r2SCAN+SOC run on Nb-Mn-Fe-Al compound NbMnFeAl (F4̄3m) finished: magnetic moment per atom = 1.12 μB/atom
HSEsol run on cesium vanadium selenide CsVSe₂ (C2/c), (100) surface plane, 10.5 Å thick film finished: magnetic moment per atom = 0.50 μB/atom
GGA-PBEsol run on LaRu2Sb2, (101) film, about 8 Å thick (on the ordered crystal's own axes), with As for the outermost Sb finished: magnetic moment per atom = 0.11 μB/atom
HSE run on Fe-Pt-Ni compound Fe₄PtNi (Pmmm), (110) surface plane, 8.3 Å thick film finished: magnetic moment per atom = 2.29 μB/atom
r²SCAN run on potassium lithium rhodium fluoride KLiRhF₆ (P312), (112̄0) surface plane, 7.8 Å thick film finished: magnetic moment per atom = 0.11 μB/atom
r²SCAN run on V₂CS (R3̄m), (112̄0) surface plane, 6.1 Å thick film (remark: doubtful) finished: magnetic moment per atom = 0.25 μB/atom
HSE run on gadolinium boride GdB₂ (P6/mmm), (112̄0) surface plane, 8.2 Å thick film finished: magnetic moment per atom = 2.40 μB/atom
vdW-DF-cx+SOC run on Fe-Pt compound Fe₃Pt₂, (001)-oriented slab, ~9 Å slab cut parallel to {100} of the cubic parent structure, with Mn occupying the outermost Fe sites finished: magnetic moment per atom = 2.29 μB/atom